Computed values

At the ωB97M-V//ωB97X-D3(BJ) level, the electron-impact appearance of LaCl$_{3}$⁺ from gaseous LaCl$_{3}$(py), with neutral py and 2 e⁻ as co-products (py: pyridine) (remark: not checked against measurements) shows a thermochemical threshold energy at 0 K of 11.50 eV.

At the HSE06 on r2SCAN geometries level, a Zn atom (bonded to 4 O at 1.91 to 2.00 Å) in melt-quenched amorphous InGaZnO$_{4}$ (quench rate 3 K/ps) (undefected host, quenched structure no. 6) (remark: such values missed their lab check; a learned potential made the glass) shows a quadrupole coupling C_Q of ⁶⁷Zn of -17.4 MHz.

At the PBEsol ΔSCF on r2SCAN+rVV10 geometries level, an N atom (bonded to 2 C and Hf, and to Ni of the surface) of intact adsorbed Hf(NEtMe)4 on NiSi(010) (clean surface, Pnma indexing, b = shortest axis) (surface coverage 0.44 nm⁻²) (remark: not checked against measurements; the thin slab distorts; the surface is metastable, as it has a lower form) shows a core-level N 1s binding-energy shift (relative to N bonded to 2 C and Hf in gaseous Hf(NEtMe)4, after adding the adsorbate-free surface's work function) of 0.72 eV.

According to optB88-vdW//rev-vdW-DF2, AlCl3F adsorbed on Al-terminated Al3Ta(110) precovered with 8.6 F per nm² (1.4 nm² cell) (remark: the same calculation in rev-vdW-DF2 missed its lab check on clean surfaces; the surface itself rearranges; an adsorbed state may be short-lived; it binds differently on the clean surface) has a change in adsorption energy from the clean surface (positive if weaker) of 0.27 eV.

At the r2SCAN on HSE06 geometries level, the $\mathrm{Cl_{C}}$-$\mathrm{As_{Si}}$ associate in 4H-silicon carbide (4H polytype, charge -1, spin 1/2, on the hexagonal site of C and the hexagonal site of Si, about C1 symmetry, nucleus: As with 3 C at 1.91 Å and 3 Si at 2.52 to 2.53 Å, part of the defect, 4.18 Å from the atom with the most spin) shows a quadrupole coupling eQVzz/h of ⁷⁵As of -204 MHz and a net spin on the atom (in its Voronoi cell) of 0.000 electrons.

According to DFT-r2SCAN, C diffusion along the coincidence interface between Mo (110) and Ru (0001) (15:16 surface cells in registry, relative rotation 24.7°, ruthenium strained by 3% and 0.9%) (remark: this method missed its lab check; an idealized interface) has an energy of the substitutional C above the most stable state of C there of 1.53 eV and an energy of the interstitial C above the most stable state of C there of 0.00 eV.

At the r2SCAN+rVV10 level, Li-Nb co-doped h-BN-like GaN (16.7% Li, 16.7% Nb of cation sites), constrained to be planar (unstressed, disorder represented by a single Ga$_{32}$Li$_{8}$Nb$_{8}$N$_{48}$ quasirandom cell) (remark: not checked against measurements) shows a lattice constant a of 3.375 Å and a lattice constant c of 4.596 Å.

At the LDA on r2SCAN+rVV10 geometries level, a free-standing (111) film of 6 cation layers cut from polar orthorhombic (Pca21) Hf0.5Zr0.5O2 (polar axis c, Hf and Zr in alternate planes, with 1 × (OH⁻ added on the positive face and H⁺ added on the negative face), doped with 2 La for Hf and 1 O vacancy per 45 Å² cell, dopants in the outermost cation layer at the polarization's positive face) (remark: not checked against measurements; sensitive to the arrangement of H) shows a change on doping in the vacuum-level step (polarization's positive face minus polarization's negative face) of -1.27 eV.